Simulation summary

crystal & space group & case & theory & remark & result \\
\hline
Ru(0001), with a quarter layer of O in hcp hollows (2×2) & - & Cl atom (bonded to B, and to Ru of the surface) of intact adsorbed BCl3, coverage 0.99 per nm² & r²SCAN+rVV10 & at best metastable, as a reacted form is lower & bond length Cl-B 1.92 Å; bond length Cl-Ru (to the surface) 2.52 Å; height above the adsorbate-free surface's top heavy atom 1.3 Å \\
gaseous RuBr2 & - & - & PBE0-D3(BJ) & spin-orbit coupling is treated only roughly & energy of the broken-symmetry triplet relative to the quintet 77.8 kJ/mol \\
dissociation of adsorbed Mo(C$_6$H$_6$) into Mo* and C$_6$H$_6$* on Mo(111) & - & - & rev-vdW-DF2 & this method puts whole depositions too far uphill & reaction energy (each species adsorbed separately) 0.44 eV \\
beta-Si$_3$N$_4$ & - & (H$_{i}$ + Ti$_{Si}$) complex, charge +1, atom: N with 1 H at 1.07 Å, 2 Si at 1.78 to 1.79 Å and 1 Ti at 2.00 Å, 1.1 Å from the defect & PBEsol ΔSCF on r²SCAN geometries & such values missed their lab check & core-level N 1s binding-energy shift (relative to the same site in the perfect crystal) 1.48 eV; core-level N 1s binding-energy shift (relative to the mean over N's sites in the perfect crystal) 1.20 eV \\
tetragonal (P42/nmc) HfO$_2$:Al with Al at a cation-site fraction of 6.25% and compensating V_O at an O-site fraction of 1.56% & - & lattice-matched to the polar phase's (111) plane under 0% biaxial strain, own minimum-energy orientation, cation disorder from a single Hf$_{30}$Al$_2$O$_{63}$ SQS & HSE06 on r²SCAN+rVV10 geometries & the same calculation in r2SCAN+rVV10 missed its lab check; the tetragonal cell is distorted, and is tetragonal only on average & energy relative to the polar Pca21 film 15.4 meV per formula unit \\
bare (110)-oriented tungsten surface & - & O atom (bonded to H and C, and to W of the surface) of intact adsorbed EtCOOH, coverage 0.88 × 10¹⁴ cm⁻² & r²SCAN+rVV10 & - & bond length O-H 0.97 Å; bond length O-C 1.47 Å; bond length O-W (to the surface) 2.20 Å; height above the adsorbate-free surface's top heavy atom 2.1 Å \\
rutile SnO$_2$ & P4$_2$/mnm, No. 136 & Al$_{Sn}$, charge state -1, free-carrier scattering neglected, defect concentration 1 × 10²⁰ cm⁻³, directionally averaged & r²SCAN + T-matrix and Boltzmann transport & this method missed its lab check on dopants that give free carriers; the defect's scattering is probably a little low & lattice thermal conductivity at 300 K (free paths limited by boundaries to 20 nm) 10.5 W/(m K); lattice thermal conductivity at 300 K (free paths limited by boundaries to 100 nm) 19.4 W/(m K); lattice thermal conductivity at 300 K (free paths limited by boundaries to 1000 nm) 30.4 W/(m K) \\
(Mg, Nb) co-doped layered hexagonal GaN with 16.7% Mg and 8.33% Nb on the cation sites, layers held flat & - & relaxed lattice parameters and positions (zero stress), one Ga$_{36}$Mg$_8$Nb$_4$N$_{48}$ SQS, no configurational averaging & HSE06 on r²SCAN+rVV10 geometries & this method missed its lab check & computed band gap (counting any defect levels) 1.85 eV \\
free-standing (110) slab of tetragonal (P42/nmc) Hf$_{0.5}$Zr$_{0.5}$O$_2$ with 4 cation layers & - & orientation given for a 3.6 × 3.6 × 5.2 Å bulk cell, Hf planes alternating with Zr planes, adsorbate-free, no symmetry breaking allowed & one-shot HSE06 on r²SCAN+rVV10 orbitals and geometries & not checked against measurements; keeps its phase only while its symmetry is held; the k-mesh can miss a band edge & ionisation energy (mean of both faces) 8.16 eV; electron affinity (mean of both faces) 3.42 eV; computed band gap (counting any surface states) 4.74 eV \\
the gas-phase dissociative ionization e⁻ + GeHFCl → GeHF + Cl⁺ + 2 e⁻ & - & - & B2GP-PLYP-D3(BJ)//ωB97X-D3(BJ) & not checked against measurements & thermochemical threshold energy at 0 K 15.44 eV \\
reaction Al(EtCp)I2* → AlI2* + (EtCp)* on Al/Co-terminated CoAl(110) & - & - & harmonic transition-state theory on RPBE//rev-vdW-DF2 & a bond is so stretched that an adsorbate may be little more than its pieces; the program warned about an electronic state; the barrier may be far too high, as the path may not begin at the reactant's lowest pose & log10 of the forward rate constant in s⁻¹ (200 °C) -1.0; log10 of the forward rate constant in s⁻¹ (300 °C) 1.6; log10 of the forward rate constant in s⁻¹ (400 °C) 3.4; log10 of the backward rate constant in s⁻¹ (300 °C, per site at unit coverages) -1.6 \\
a-SiO$_2$ surface, OH coverage 4.1 nm⁻² & - & etch step (*O)2SiF(OH) + HF(g) + HF(g) → (*O)SiF2(OH) + *OH + HF(g) (HF breaking the Si-O back bond, with a second HF as the proton's relay), reactant-state bonds at one Si centre: r(Si–F) = 1.59 Å, r(Si–O) = 1.59/1.61/1.63 Å, cell area = 1.45 nm² & r²SCAN+rVV10 & not checked against measurements; one patch of a glass that a learned potential made; one site of one small amorphous model; the reference surface relaxed to a lower form; the surface is metastable, as it has a lower form & co-adsorption energy of both molecules before reaction (negative if bound) -1.26 eV; reaction energy (from the separated reactants to the separated products) -0.35 eV; reaction energy (from the separated reactants to the separated products, at the best site found) -0.73 eV; reaction energy (from the separated reactants to the adsorbed products, before desorption) -1.08 eV \\
hydrolysis of the Si-Si bond in Si(OH)$_3$-SiH$_3$ (a cluster model of silicon) in aqueous solution & - & microsolvated by 3 additional waters, in pure water, associative channel & DLPNO-CCSD(T)/CBS//B3LYP-D4 plus ωB97M-V/SMD solvation & this method missed its lab check & Gibbs energy of the product complex relative to the separated reactants (25 °C) -96.5 kJ/mol \\
Si$_2$N$_2$O & Cmc2$_1$, No. 36 & Sn$_{Si}$, charge -1, spin 1/2, about C1 symmetry, nucleus: N with 2 Si at 1.68 to 1.69 Å and 1 Sn at 2.05 Å, 2.05 Å from the atom with the most spin & hybrid DFT (HSE06) & this charge is never the stable one & isotropic ¹⁴N hyperfine coupling a 20.5 MHz; axial ¹⁴N hyperfine coupling b (A∥ = a + 2b) 2.43 MHz; quadrupole coupling eQVzz/h of ¹⁴N -2.04 MHz; field-gradient asymmetry η 0.14; net spin on the atom (in its Voronoi cell) 0.049 electrons; net s spin on the atom (in its PAW sphere) 0.007 electrons \\
H-saturated Si$_{0.5}$Ge$_{0.5}$(100)-(2×1) with one H per dimerized surface atom & - & band of the bend of SiH bonded to Ge and two Si (mixed with the bend of SiH bonded to two Ge and Si; 2 modes per cell), 1.2 nm² surface cell & r²SCAN+rVV10 & one random arrangement of the alloy & harmonic wavenumber of the band's lowest mode 610 cm-1; harmonic wavenumber of the band's highest mode 626 cm-1 \\
gas-phase dissociative electron attachment e⁻ + ZnHPh → ZnPh + H⁻ & - & - & PBE0-D3(BJ)//ωB97X-D3(BJ) & not checked against measurements & thermochemical threshold energy at 0 K 2.63 eV \\
amorphous InGaZnO4 with 6.9 OH per nm² & - & C atom (bonded to 3 H and Al; C-Al 1.97 Å) of intact adsorbed AlMe3, coverage 0.86 per nm² & r²SCAN ΔSCF on r²SCAN+rVV10 geometries & not checked against measurements; one small patch, and a learned potential made the glass; the surface is metastable, as it has a lower form; at best metastable, as a reacted form is lower & core-level C 1s binding-energy shift (relative to C bonded to 3 H and Al in gaseous AlMe3) -1.78 eV; initial-state part of the C 1s shift (relative to C bonded to 3 H and Al in gaseous AlMe3) -0.99 eV; final-state (screening) part of the C 1s shift (relative to C bonded to 3 H and Al in gaseous AlMe3) -0.79 eV \\
Si(111), with one H on each top Si atom & - & etch step (*Si)GeH2Cl + HCl(g) → *SiH + GeH2Cl2(g) (HCl breaking the last Ge-Si back bond), 1.15 nm² cell & r²SCAN+rVV10 & - & Ge-Cl distance at the transition state (a bond that the reaction forms) 2.76 Å; Si-H distance at the transition state (a bond that the reaction forms) 1.72 Å; Cl-H distance at the transition state (a bond that the reaction breaks) 1.89 Å; Ge-Si distance at the transition state (a bond that the reaction breaks) 2.75 Å; lower bound on the transition state's imaginary frequency 585 cm-1 \\
aqueous conversion of [In(C6H12NO4)(H2O)3]²⁺ (capped octahedral, singlet, ligand bound by 2 alcohol OH, 1 amine N and 1 carboxyl O, protonated at coordinated alcohol O ×2) to [In(C6H12NO4)(H2O)2]²⁺ (octahedral, singlet, ligand bound by 2 alcohol OH, 1 amine N and 1 carboxyl O, protonated at coordinated alcohol O ×2) & - & balanced by liquid water; ligand, in any protonation state: bicinate & LC-ωPBE-D3(BJ)/SMD//B3LYP-D4 with no outer waters & not checked against measurements & standard Gibbs energy change at 25 °C 7.1 kJ/mol \\
substitutional O at a lattice site 2.2 Å below the stepped Rh(211) surface & - & off-site relaxation of O & RPBE on rescaled rev-vdW-DF2 geometries & the same calculation in rev-vdW-DF2 missed its lab check on pure metals; metastable, as the impurity lies over 1 eV lower away from the site & substitution energy (O taken from gaseous H2O minus H2, Rh returned to solid Rh) 3.63 eV; segregation energy (from the like site 4.5 Å deep, negative if this site is favored) -0.24 eV \\
one O atom on free-standing monovacancy (V_C) graphene & - & - & r²SCAN+rVV10 & barely checked against measurements & binding energy (at its deepest site, against the free atom, positive if bound) 7.58 eV; energy relative to ½ O2 (at its deepest site) -4.77 eV; energy relative to an adatom on the pristine sheet (at its deepest site) -5.78 eV \\
layered hexagonal GaN constrained to remain unbuckled with Sc/(total cations) = 50% and the dopants filling entire cation rows along the c direction & - & Ga$_{24}$Sc$_{24}$N$_{48}$ supercell, zero stress & DFT (r2SCAN) & not checked against measurements & energy relative to the wurtzite phase 97.2 meV per formula unit \\
gas-phase dissociation TaCl3(OiPr) → TaCl3 + OiPr & - & - & r²SCAN-D4//ωB97X-D3(BJ) & not checked against measurements; a ground state's spin is unsure & bond dissociation energy at 0 K 4.57 eV \\
reaction Ti(N(CH3)2)* + H* → Ti* + HN(CH3)2* on Al-terminated Al3Ti(110) & - & - & harmonic transition-state theory on optB88-vdW//rev-vdW-DF2 & the same calculation in rev-vdW-DF2 missed its lab check on barriers & log10 of the backward rate constant in s⁻¹ (300 °C, per site at unit coverages) 6.0 \\